| Formula | Symmetry | Case | Theory | Remark | Result |
|---|---|---|---|---|---|
| ordered GeS0.125Se0.875 | Pm | - | rev-vdW-DF2 | - | hole mass (harmonic mean over directions) 0.414 m_e |
| Ca2PbHfO6 | I4/m | - | WC | doubtful | hole mass (harmonic mean over directions) 4.604 m_e |
| Cs2PbGeI6 | Fm-3m | - | PBEsol | - | hole mass (harmonic mean over directions) 0.072 m_e |
| ZrO2 | Pca21 | -1.6% uniaxial strain along [001] | PBE | - | hole mass (harmonic mean over directions) 1.917 m_e; energy relative to the unstrained cell 3.025 meV/atom; uniaxial stress, positive in tension -4.920 GPa |
| NaLiAs2Se4 | Cm | - | PBEsol | - | hole mass (harmonic mean over directions) 0.432 m_e |
| HgZn7Se4S4 | Pm | +2% biaxial strain in the (001) plane | PBEsol | - | hole mass (harmonic mean over directions) 0.311 m_e |
| ordered Cd0.2Zn0.8O | I-4m2 | - | PBEsol | doubtful: the gap is so narrow that the bands may be inverted | hole mass (harmonic mean over directions) 0.180 m_e |
| Sn2OH2 | C2/m | -1.5% (010) biaxial strain | rev-vdW-DF2 | doubtful: the gap is so narrow that the bands may be inverted | hole mass (harmonic mean over directions) 0.298 m_e |
| ZrMoO5 | I4mm | - | PBEsol | doubtful | hole mass (harmonic mean over directions) 1.517 m_e |
| Ta2O5 | Cm | under uniaxial strain of +1.5% in the [001] direction | PBEsol | - | hole mass (harmonic mean over directions) 2.181 m_e |
| AuGaCl4 | C2/m | external pressure of 0.5 GPa | PBE+D3(BJ) | doubtful | hole mass (harmonic mean over directions) 3.280 m_e |
| Sr2TiSnO6 | P4/m | - | RPBE | - | hole mass (harmonic mean over directions) 1.177 m_e |
| ScInSi2O7 | C2 | - | PBE | - | hole mass (harmonic mean over directions) 2.427 m_e |
| SnGeSi4N8 | Pm | +2.4% strain along [100], no Poisson relaxation | PBE | doubtful | hole mass (harmonic mean over directions) 1.493 m_e; energy relative to the unstrained cell 5.373 meV/atom |
| Ti2Si3C5 | P3m1 | - | PBEsol | doubtful | hole mass (harmonic mean over directions) 0.883 m_e |
| MoSSe | P3m1 | - | LDA | - | hole mass (harmonic mean over directions) 0.807 m_e |
| elpasolite Cs2LiYCl6 | Fm-3m | - | optB88-vdW | doubtful | hole mass (harmonic mean over directions) 1.562 m_e |
| ordered WS0.5Se1.5 | C2/m | sheared by +1.5% between the [010] and [100] axes | rev-vdW-DF2 | - | hole mass (harmonic mean over directions) 0.884 m_e; energy relative to the unstrained cell 0.259 meV/atom; shear stress 0.283 GPa |
| YScInN3 | Imm2 | - | LDA | doubtful | hole mass (harmonic mean over directions) 0.649 m_e |
| low kalsilite (KAlSiO4) | - | -2% (11-20) biaxial strain | optB88-vdW | doubtful | hole mass (harmonic mean over directions) 2.000 m_e |
| HgZnPI | Pmm2 | -1% (001) biaxial strain | mBJ | doubtful | hole mass (harmonic mean over directions) 0.483 m_e |
| ordered Sn0.75Si0.25O2 | Cmmm | external pressure of 10 GPa | LDA | - | hole mass (harmonic mean over directions) 1.472 m_e |
| CdSnS2 | R3m | under uniaxial strain of -0.75% in the [1-100] direction | r2SCAN+rVV10 | - | hole mass (harmonic mean over directions) 0.497 m_e; energy relative to the unstrained cell 0.208 meV/atom; uniaxial stress, positive in tension -0.258 GPa |
| InGa2P3 | Cm | +2.25% strain along [100], no Poisson relaxation | r2SCAN | - | hole mass (harmonic mean over directions) 0.269 m_e |
| B2NP | P-6m2 | external pressure of 2 GPa | PBE+D3(BJ) | - | hole mass (harmonic mean over directions) 0.095 m_e |
| ordered WS1.5Se0.5 | - | freestanding sheet | PBEsol | - | hole mass (harmonic mean over directions) 0.426 m_e |
| cubic CsO4Cl | - | - | r2SCAN | doubtful | hole mass (harmonic mean over directions) 3.622 m_e |
| Mg3NCl3 | Pm-3m | - | PBE | doubtful | hole mass (harmonic mean over directions) 0.649 m_e |
| SnGeSeTe | R3m | +3.38% shear strain between [0001] and [1-100] | PBEsol | doubtful: the gap is so narrow that the bands may be inverted | hole mass (harmonic mean over directions) 0.119 m_e |
| Sn2ZrTiO6 | P4/mmm | - | PBEsol | - | hole mass (harmonic mean over directions) 0.336 m_e |
| ordered W0.5Mo0.5S2 | P-6m2 | -3% (0001) biaxial strain | GFN1-xTB (tight binding) | doubtful: it relaxed to a cell whose proportions differ from the given one's by over 8% | hole mass (harmonic mean over directions) 0.968 m_e; energy relative to the unstrained cell 21.98 meV/atom; mean in-plane stress, positive in tension -7.153 GPa |
| PbGe4Se3Te2 | R3m | +1.2% biaxial strain in the (0001) plane | r2SCAN | - | hole mass (harmonic mean over directions) 0.300 m_e; energy relative to the unstrained cell 1.928 meV/atom; mean in-plane stress, positive in tension 0.993 GPa |